We ran optPBE-vdW on the (1 1 0) surface plane of Ir-Co-Cu-Al compound IrCoCuAl [F4̄3m] (film thickness 8.2 Å) and found that its net magnetic moment is 0.35 μB per atom.
We ran DFT (PBEsol) on the (112̄0) surface plane of MgHgS₂ (magnesium mercury sulfide) [R3̄m] (film thickness 3.9 Å) and found that its ionization potential is 6.23 eV.
We ran HSE06 hybrid DFT on a (001) slab of NiHfAs₂ (nickel hafnium arsenide) (film thickness ~13 Å, plane indexed on the ordered lattice) and found that its work function is 4.74 eV.
We ran PBEsol+DMFT on a neutral scandium vacancy in ScRuPb₂O₆ (scandium ruthenium lead oxide) [P2₁/c] (supercell size: 40 atoms) (remark: not the ground state) and found that its largest lasting moment of a d shell in the paramagnet is 1.525 μB and its largest instantaneous moment of a d shell is 2.149 μB.
We ran GFN1-xTB (tight binding) on Si₄CGe₃ [Pmm2] and found that its density of states within about 0.4 eV of the Fermi level is 0.087 states/eV per atom.
When the (0 0 1) surface plane of TlFeBr₃ (thallium iron bromide) [Pnma] (film thickness 15.1 Å) is calculated with r2SCAN meta-GGA, the ionization potential is 4.96 eV.
When a phosphorus substitutional on sulfur in stannite Ag₂CdSnS₄ (substitution level 1/16) is calculated with r2SCAN meta-GGA, the lattice constant a is 5.723 Å, the lattice constant c is 11.98 Å, the mean distance from the doped site to its 4 nearest neighbours is 2.450 Å and the change in volume per atom is -0.251 %.
We ran DFT-LDA on BaS₃ (barium sulfide) [Aea2] (remark: doubtful: it includes the strain energy of another functional's geometry) and found that its formation energy is -1.18 eV per atom.
When calcium-intercalated graphite (CaC₆) is calculated with r2SCAN+D3(BJ), the formation energy is -0.15 eV per atom.
We ran SOGGA11 on a neutral gallium vacancy in Sr-Ag-Ga compound Sr₂AgGa [P4/mmm] (supercell size: 32 atoms) and found that its density of states within about 0.4 eV of the Fermi level is 0.703 states/eV per atom.
When Cr₄AgZnTe₅Se₃ [Cm] is calculated with r2SCAN meta-GGA, the density is 6.053 g/cm³, the mean distance to the nearest neighbour is 2.589 Å, the lattice constant a is 13.58 Å, the lattice constant b is 7.883 Å, the lattice constant c is 7.814 Å and the β of the conventional cell is 124.5 °.
We ran HSE06 hybrid DFT on a gallium substitutional on aluminum in Al₂AsSb [I4̄2d] (dopant: Ga, 5%) and found that its lattice constant a is 5.927 Å, its lattice constant c is 11.81 Å, its mean distance from the doped site to its 4 nearest neighbours is 2.566 Å and its change in volume per atom is -0.063 %.